Simulation summary

harmonic transition-state theory on r2SCAN+rVV10//rev-vdW-DF2 gives the reaction Ru(C2H5)Cp(CO)2* → Ru(C2H5)Cp(CO)* + CO* on Ru(0001) precovered with 5.0 O per nm² (lateral cell area: 1.59 nm²) (remark: the same calculation in rev-vdW-DF2 missed its lab check on clean surfaces' barriers; may be too fast, as any rise to the separated fragments isn't counted) a log10 of the forward rate constant in s⁻¹ at 200 °C of 12.2, a log10 of the forward rate constant in s⁻¹ at 300 °C of 12.3, a log10 of the forward rate constant in s⁻¹ at 400 °C of 12.4 and a base-10 logarithm of the reaction probability per incident gas molecule at 300 °C, if not blocked by the layer of 0.0.
harmonic transition-state theory on rev-vdW-DF2 predicts that the reaction Rh(C2H4)2(acac)* → Rh(C2H4)2* + acac* on Rh(111) precovered with 5.7 NH per nm² (1.57 nm² cell, acac: acetylacetonate) (remark: this method missed its lab check on clean surfaces' barriers; the barrier may be far too high, as the path may not begin at the reactant's lowest pose; may be too fast, as any rise to the separated fragments isn't counted) has a log10 of the forward rate constant in s⁻¹ at 200 °C of 2.1, a log10 of the forward rate constant in s⁻¹ at 300 °C of 3.7 and a log10 of the forward rate constant in s⁻¹ at 400 °C of 4.9.
harmonic transition-state theory on RPBE//rev-vdW-DF2 gives the step MoCl4* + Al* → MoCl3* + AlCl* on Mo(110) with a preadsorbed Al coverage of 14.3 nm⁻² (lateral cell area: 1.12 nm²) (remark: it may split as it lands; the barrier may be too low, as DFT didn't follow the whole path; may be too fast, as any rise to the separated fragments isn't counted) a log10 of the site-normalized forward rate constant in s⁻¹ at unit coverages, 200 °C of 7.8, a log10 of the site-normalized forward rate constant in s⁻¹ at unit coverages, 300 °C of 8.8 and a log10 of the site-normalized forward rate constant in s⁻¹ at unit coverages, 400 °C of 9.4.
harmonic transition-state theory on RPBE//rev-vdW-DF2 predicts that the dissociation of adsorbed IrF into adsorbed Ir and F on Ir(111) with 16.5 preadsorbed Si atoms per nm² (lateral cell area: 1.03 nm²) (remark: the surface itself rearranges; the layer rearranges into a lower form than its reference; the layer has a lower arrangement that the search missed; counts from the reactant's rearranged layer; the top may be too high, as its layer is in a higher form than the reactant's; the layer is metastable) has a log10 of the forward rate constant in s⁻¹ at 200 °C of 9.1, a log10 of the forward rate constant in s⁻¹ at 300 °C of 9.7 and a log10 of the forward rate constant in s⁻¹ at 400 °C of 10.1.